DFT results

ωB97M-V/SMD//B3LYP-D4 run on B-O bond-breaking step in the etching of borosilicate glass by aqueous F⁻ (cluster model BF₂-OSi(OH)₃), 3 further explicit waters, etchant at 1 mol/L, associative path (remark: this method missed its lab check; no saddle was found, so a constrained structure stands in for it) finished: electronic energy of the first transition state (B-O bond formation) relative to the separated reactants = -65.5 kJ/mol
ωB97M-V/SMD//B3LYP-D4 run on the aqueous oxidation of the In-As bond of InCl2(H2O)-AsH2 (a cluster model of InAs) by H2O2, 3 further explicit waters, etchant at 1 mol/L, multistep oxidation (remark: this method missed its lab check; probably too high, as this functional overestimates saddles with a long O-O bond; includes the metal's uptake of water; the metal may hold too few waters) finished: electronic energy of the first transition state relative to the separated reactants (As-O forms, O-O breaks and 3 H transfers) = 62.5 kJ/mol
ωB97M-V/SMD//B3LYP-D4 run on the aqueous cleavage of the Ge-Si bond of GeH2(SiH3)-SiH3 (a cluster model of SiGe) by NH3, 3 further explicit waters, etchant at 1 mol/L, direct path with no adduct (remark: this method missed its lab check; no saddle was found, so a constrained structure stands in for it) finished: electronic energy of the first transition state relative to the separated reactants (Ge-N forms and Ge-Si breaks) = 114.0 kJ/mol
ωB97M-V/SMD//B3LYP-D4 run on oxidation of the Ga–As bond in the GaAs cluster model Ga(OH)₂(H₂O)-AsH₂ by H₂O₂ in aqueous solution, 3 further explicit waters, etchant at 1 mol/L, multistep oxidation (remark: this method missed its lab check; probably too high, as this functional overestimates saddles with a long O-O bond; includes the metal's uptake of water; the metal may hold too few waters) finished: electronic energy of the first transition state relative to the separated reactants (As-O forms, O-O breaks and 2 H transfers) = 55.6 kJ/mol